With r2SCAN, we obtain for rhombohedral perovskite LaGaO$_{3}$ a Wulff shape elongation of 1.02, an equilibrium crystal shape (ECS) flatness of 1, a surface area fraction of the dominant form on the equilibrium crystal shape of 42 %, a weighted surface energy of the Wulff shape of 1.215 J/m², an energy of formation for a particle 5 nanometres in size of -2.851 eV atom⁻¹ and a sphericity of the equilibrium crystal shape of 0.94. Calculations on LaPd$_{12}$B$_{6}$ (No. 36) with r2SCAN yield a Wulff shape elongation of 1.02, an equilibrium crystal shape (ECS) flatness of 1.028, a surface area fraction of the dominant form on the equilibrium crystal shape of 14 %, a weighted surface energy of the Wulff shape of 1.49 J/m², an energy of formation for a particle 5 nanometres in size of -0.180 eV atom⁻¹ and a sphericity of the equilibrium crystal shape of 0.97. Calculations on CoNi3Si4 (P21/m) with r2SCAN yield a Wulff shape elongation of 1.1, an equilibrium crystal shape (ECS) flatness of 1.087, a surface area fraction of the dominant form on the equilibrium crystal shape of 20 %, a weighted surface energy of the Wulff shape of 1.98 J/m², an energy of formation for a particle 5 nanometres in size of -0.282 eV atom⁻¹ and a sphericity of the equilibrium crystal shape of 0.94. With r²SCAN+rVV10, we obtain for Y$_{4}$BBr$_{5}$ (No. 12) a Wulff shape elongation of 2.29, an equilibrium crystal shape (ECS) flatness of 1.305, a surface area fraction of the dominant form on the equilibrium crystal shape of 44 %, a weighted surface energy of the Wulff shape of 0.37 J/m², an energy of formation for a particle 5 nanometres in size of -1.554 eV atom⁻¹ and a sphericity of the equilibrium crystal shape of 0.79. Calculations on Sb2Se (P-3m1) with r²SCAN+D4 yield a Wulff shape elongation of 1, an equilibrium crystal shape (ECS) flatness of 2.34, a surface area fraction of the dominant form on the equilibrium crystal shape of 55 %, a weighted surface energy of the Wulff shape of 0.29 J/m², an energy of formation for a particle 5 nanometres in size of -0.054 eV atom⁻¹ and a sphericity of the equilibrium crystal shape of 0.78. With r2SCAN, we obtain for HfZr$_{3}$O$_{8}$ (No. 121) a Wulff shape elongation of 1, an equilibrium crystal shape (ECS) flatness of 1.19, a weighted surface energy of the Wulff shape of 1.36 J/m², an energy of formation for a particle 5 nanometres in size of -3.599 eV atom⁻¹, a sphericity of the equilibrium crystal shape of 0.92 and an area fraction of {001} facets in the Wulff shape of 0.1 %. With r2SCAN, we obtain for Ca2Pt4AlSi3 (P-4m2) a Wulff shape elongation of 1.04, an equilibrium crystal shape (ECS) flatness of 1, a surface area fraction of the dominant form on the equilibrium crystal shape of 43 %, a weighted surface energy of the Wulff shape of 1.157 J/m², an energy of formation for a particle 5 nanometres in size of -0.894 eV atom⁻¹ and a sphericity of the equilibrium crystal shape of 0.95. Calculations on RuGe2 (C2/m) with r2SCAN yield a Wulff shape elongation of 1.12, an equilibrium crystal shape (ECS) flatness of 1.18, a surface area fraction of the dominant form on the equilibrium crystal shape of 17 %, a weighted surface energy of the Wulff shape of 1.29 J/m², an energy of formation for a particle 5 nanometres in size of -0.063 eV atom⁻¹ and a sphericity of the equilibrium crystal shape of 0.92. Calculations on Zr$_{2}$Ni$_{3}$As$_{3}$ (No. 62) with r2SCAN yield a Wulff shape elongation of 1.02, an equilibrium crystal shape (ECS) flatness of 1.14, a surface area fraction of the dominant form on the equilibrium crystal shape of 21.8 %, a weighted surface energy of the Wulff shape of 1.36 J/m², an energy of formation for a particle 5 nanometres in size of -0.695 eV atom⁻¹ and a sphericity of the equilibrium crystal shape of 0.94. With r2SCAN, we obtain for La$_{2}$GdO$_{3}$ (No. 164) a Wulff shape elongation of 1, an equilibrium crystal shape (ECS) flatness of 1.02, a weighted surface energy of the Wulff shape of 0.95 J/m², an energy of formation for a particle 5 nanometres in size of -2.920 eV atom⁻¹ and a sphericity of the equilibrium crystal shape of 0.931. Calculations on Y$_{2}$Fe$_{2}$Co$_{15}$ (No. 166) with r2SCAN yield a Wulff shape elongation of 1.03, an equilibrium crystal shape (ECS) flatness of 1, a surface area fraction of the dominant form on the equilibrium crystal shape of 28 %, a weighted surface energy of the Wulff shape of 2.16 J/m², an energy of formation for a particle 5 nanometres in size of 0.120 eV atom⁻¹ and a sphericity of the equilibrium crystal shape of 0.97. Calculations on ScHf5 (P-62m) with r2SCAN yield a Wulff shape elongation of 1.08, an equilibrium crystal shape (ECS) flatness of 1, a surface area fraction of the dominant form on the equilibrium crystal shape of 42 %, a weighted surface energy of the Wulff shape of 1.90 J/m², an energy of formation for a particle 5 nanometres in size of 0.328 eV atom⁻¹ and a sphericity of the equilibrium crystal shape of 0.96.